{"formula": "Si2C3", "sg": "Cm", "case": "neutral Si monovacancy (site 4 of 4), 50 atoms/cell", "xc": "rVV10", "calculated E_LUMO − E_HOMO [eV]": 0.000}
{"formula": "AuPd2InSn2", "sg": "P-3m1", "case": "(11-20) surface plane, slab thickness = 6.8 Å", "xc": "HSE06", "calculated energy band gap [eV]": 0.00}
{"formula": "HgRhF6", "sg": "R-3", "xc": "PBE0", "calculated E_LUMO − E_HOMO [eV]": 2.849, "largest local spin magnetic moment μ_spin [μB]": 0.694}
{"formula": "PtSnNb2S8", "sg": "Pm", "case": "nanosheet, thickness of 2 layers", "xc": "optB88-vdW", "vacuum work function [eV]": 6.04}
{"formula": "Ba2V2O5", "sg": "P4/mmm", "xc": "r2SCAN", "unit cell dimension a [Å]": 3.889, "cell length c [Å]": 8.114}
{"formula": "V2Ru3Ge2", "sg": "R3m", "case": "(11-20) surface plane, slab thickness = 8.3 Å", "xc": "HISS", "remark": "doubtful", "calculated energy band gap [eV]": 0.32}
{"formula": "Y2PdGe2", "sg": "P4/mbm", "case": "(100) surface plane, slab thickness = 13.5 Å", "xc": "BLYP", "remark": "doubtful: it includes the strain energy of another functional's geometry", "surface energy [J m-2]": 0.72}
{"formula": "AlGaSSe2", "sg": "Cc", "xc": "HSEsol", "remark": "doubtful: it includes the strain energy of another functional's geometry", "ΔH_mix relative to Ga2SSe2 (Imm2) and Al2SSe2 (Imm2) [meV/atom]": 2.163}
{"formula": "Sc2CrSbO8", "sg": "Cmmm", "xc": "DSH", "remark": "doubtful", "calculated largest gap near EF [eV]": 1.064}
{"formula": "ZrTiPt2Si2", "sg": "P-4m2", "case": "neutral Si monovacancy (site 2 of 2), 48 atoms/cell", "xc": "DSH", "calculated largest gap near EF [eV]": 0.611, "calculated E_LUMO − E_HOMO [eV]": 0.369}
{"formula": "TiNbCSn", "sg": "P-6m2", "xc": "r2SCAN", "density of states within about 0.4 eV of the Fermi energy [states/eV per atom]": 0.518}
{"formula": "Sr2HfS4", "sg": "Pbam", "case": "(100) surface plane, slab thickness = 14.6 Å", "xc": "PBEsol", "E_vac − E_VBM [eV]": 5.06}